DFT-PBEsol gives hexagonal Sc-Cu-Pb compound ScCuPb in P6_3mc a ΔE_f of -0.35 eV per atom.
DFT-PBEsol gives Ca3In3Si2TaO14 in P321 a ΔE_f of -2.59 eV per atom.
MACE-MPA-0 (machine-learned potential) predicts that orthorhombic RuTe5 (ruthenium telluride) in Cmmm (remark: doubtful: it relaxed to a cell whose proportions differ from the given one's by over 8%) has a ΔE_f of -0.03 eV per atom.
DFT-r2SCAN gives tetragonal MgHfO3 (magnesium hafnium oxide) in P4mm (remark: doubtful) a ΔE_f of -3.17 eV per atom.